Computed values

near-interface N_O in a-SiO2/a-InGaZnO4 (model 2) (in the amorphous InGaZnO4, 6.4 Å away from interface 1) was studied in r2SCAN meta-GGA (remark: one site in one model; the glass itself may hold the carrier; includes a wider rearrangement of the stack; an unsure charge correction; the same calculation in HSE06 missed its lab check), where its +4/-1 CTL referenced to the VBM of amorphous InGaZnO4 equals 0.75 eV.

Within TASK, an O vacancy with added SH near the interface of amorphous Al2O3 on amorphous InGaZnO4 (0.6 Å into the amorphous Al2O3 from interface 1) (remark: one site in one model; the glass itself may hold the carrier; the passivant doesn't stay bonded at the defect; includes a wider rearrangement of the stack; the same calculation in HSE06 missed its lab check) is found to have a +3/+1 CTL referenced to the VBM of amorphous InGaZnO4 of 0.79 eV.

Within HSE06 hybrid DFT, an O vacancy near the interface of amorphous HfO2 on amorphous InGaZnO4 (0.8 Å into the amorphous HfO2 from interface 1, at a site bonded to 1 Ga + 2 Hf + 1 Zn) (remark: one site in one model; one charge is only metastable; includes a wider rearrangement of the stack; not converged with the cell's size; this method missed its lab check) is found to have a +1/0 CTL referenced to the VBM of amorphous InGaZnO4 of 3.26 eV, a trap level (+1/0) below E_C of a-InGaZnO4 of -0.63 eV, a +1/0 CTL referenced to the VBM of amorphous HfO2 of 2.97 eV and a trap level (+1/0) below E_C of a-HfO2 of 2.58 eV.